Computed values

Q: What does r2SCAN give for Al-substituted polar orthorhombic Hf0.5Zr0.5O2 with Al on 6.25% of cation sites and 1.56% of the O sites vacant to compensate it (clamped to the polar phase's (001) plane at -2% biaxial strain, in its own lowest orientation, one quasi-random Hf15Zr15Al2O63 cell) (remark: not checked against measurements)?
A: The energy referenced to the polar Pca21 film is -16.7 meV per formula unit.

Q: What does LDA give for Si-doped antipolar orthorhombic Pbca Hf0.5Zr0.5O2 with 6.25% of the cation sites occupied by Si (clamped to the polar phase's (111) plane at 0% biaxial strain, in its own lowest orientation, one quasi-random Hf15Zr15Si2O64 cell) (remark: not checked against measurements)?
A: The energy referenced to the polar Pca21 film is 10.7 meV per formula unit.

Task: estimate the LDA result for antipolar orthorhombic (Pbca) Hf0.5Zr0.5O2 with Ce on 6.25% of the cation sites (clamped to the polar phase's (111) plane at -3% biaxial strain, in its own lowest orientation, one quasi-random Hf15Zr15Ce2O64 cell) (remark: not checked against measurements).
Answer: energy referenced to the polar Pca21 film -12.3 meV per formula unit

Task: estimate the HSE06 on r²SCAN+rVV10 geometries result for Pca2₁ HfO2 (clamped to the polar phase's (101) plane at -1% biaxial strain, in its own lowest orientation) (remark: not checked against measurements).
Answer: energy referenced to the polar Pca21 film 0.0 meV per formula unit

Q: What does HSE06 on r²SCAN+rVV10 geometries give for Gd-substituted polar orthorhombic ZrO2 with Gd on 6.25% of cation sites and 1.56% of the O sites vacant to compensate it (clamped to the polar phase's (001) plane at +1% biaxial strain, in its own lowest orientation, one quasi-random Zr30Gd2O63 cell) (remark: not checked against measurements)?
A: The energy referenced to the polar Pca21 film is -5.8 meV per formula unit.

Task: estimate the HSE06 on r²SCAN+rVV10 geometries result for Mg-doped orthorhombic Pbcn HfO2 with 3.12% of cation sites doped and charge-compensating O vacancies on 1.56% of O sites (clamped to the polar phase's (001) plane at -1% biaxial strain, in its own lowest orientation, one quasi-random Hf31MgO63 cell) (remark: not checked against measurements).
Answer: energy referenced to the polar Pca21 film 0.5 meV per formula unit

Task: estimate the PBEsol result for antipolar orthorhombic (Pbca) HfO2 with Ce on 6.25% of the cation sites (clamped to the polar phase's (001) plane at +2% biaxial strain, in its own lowest orientation, one quasi-random Hf30Ce2O64 cell) (remark: not checked against measurements).
Answer: energy referenced to the polar Pca21 film -17.8 meV per formula unit

Task: estimate the LDA result for tetragonal P42/nmc Hf0.5Zr0.5O2 with Gd substituting 6.25% of the cation sites and charge-compensating vacancies on 1.56% of the O sites (clamped to the polar phase's (001) plane at -1% biaxial strain, in its own lowest orientation, one quasi-random Hf15Zr15Gd2O63 cell) (remark: the same calculation in r2SCAN+rVV10 missed its lab check; the tetragonal cell is distorted, and is tetragonal only on average).
Answer: energy referenced to the polar Pca21 film 3.5 meV per formula unit